Simulation summary

We ran r2SCAN meta-GGA on a (20-1) slab of monoclinic V₂CaO₆ (C2/m) and found that its ionization potential is 8.6 eV.
We ran r²SCAN+rVV10 on a (102) slab of tetragonal AlZn₂AgTe₄ (I-42m) and found that its ionization potential is 5.4 eV.
When a (11-20) slab of rhombohedral ordered Mg₀.₈Zn₀.₂Se (R3m) is calculated with r2SCAN meta-GGA, the ionization potential is 6.2 eV.
We ran r²SCAN+rVV10 on a (001) slab of tetragonal InHg₂AgSe₄ (I-42m) and found that its ionization potential is 5.5 eV.
We ran r2SCAN meta-GGA on a (010) slab of monoclinic AgLiF₄ (C2/c) and found that its ionization potential is 9.1 eV.
We ran r²SCAN+rVV10 on a (001) slab of tetragonal Al₂MnTe₄ (I-42m) and found that its ionization potential is 5.1 eV.
When the (100) surface of AuInI4 (I-4) is calculated with r²SCAN+rVV10, the ionization potential is 5.9 eV.
When a (121) slab of orthorhombic FeNdO₃ (Pnma) is calculated with r²SCAN+U (remark: 4f levels left out), the ionization potential is 5.8 eV.
When the (0001) surface of Rb2Mg3H8 (R-3m) is calculated with r2SCAN meta-GGA, the ionization potential is 2.8 eV.
We ran r2SCAN meta-GGA on the (110) surface of CaNbO4 (P-1) and found that its ionization potential is 6.2 eV.
We ran r2SCAN meta-GGA on a (110) slab of orthorhombic SnNiMgO₄ (Imma) and found that its ionization potential is 5.2 eV.
We ran r2SCAN meta-GGA on a (102) slab of tetragonal ZnSrAsF (P4/nmm) and found that its ionization potential is 3.6 eV.
When a (101) slab of orthorhombic InRbTe (Pnma) is calculated with r2SCAN meta-GGA, the ionization potential is 3.3 eV.
When the (10-11) surface of Ca2H3Br (P-3m1) is calculated with r2SCAN meta-GGA, the ionization potential is 4.1 eV.
We ran r²SCAN+rVV10 on a (001) slab of orthorhombic MoCs₂S₄ (Pnma) and found that its ionization potential is 5.2 eV.
When the (0001) surface of Ca2SCl2 (P-3m1) is calculated with r2SCAN meta-GGA, the ionization potential is 7.4 eV.
We ran r2SCAN meta-GGA on a (001) slab of monoclinic Mg₂BN₂Br (C2/c) and found that its ionization potential is 6.0 eV.
We ran r²SCAN+U on the (21-34) surface of Y3MoO6 (R-3) and found that its ionization potential is 3.2 eV.